With r2SCAN, with independent particles, we obtain for Sc3MgRu4 (Im-3m) a k (film, λ = 365 nm) of 2.37 and a refractive index n of the film at 365 nm of 3.35. Calculations on InSn3Sb (Cc) with r2SCAN, with independent particles yield a k (film, λ = 365 nm) of 2.96 and a refractive index n of the film at 365 nm of 3.28.